Calculated properties

According to the Bethe-Salpeter equation (on r2SCAN's bands), La6MoO12 (R-3) (gap: HSE06) has a binding energy of the lowest singlet exciton by the Bethe-Salpeter equation of 1.091 eV, a height of the first bright exciton above the lowest singlet of 1025 meV, a separation of the lowest singlet from the first that isn't dark of 386 meV, a total oscillator strength of the first bright exciton of 0.11 per nm³, a best-polarised oscillator strength of the first bright exciton of 0.2 per nm³ and a height of the lowest singlet exciton above the lowest triplet of 312.7 meV. According to the Bethe-Salpeter equation (on r2SCAN's bands), Tl6MgCl8 (Fm-3m) has a binding energy of the lowest singlet exciton by the Bethe-Salpeter equation of 0.316 eV, a height of the first bright exciton above the lowest singlet of 0.000 meV, a separation of the lowest singlet from the first that isn't dark of 0.000 meV, a total oscillator strength of the first bright exciton of 0.57 per nm³ and a best-polarised oscillator strength of the first bright exciton of 0.6 per nm³.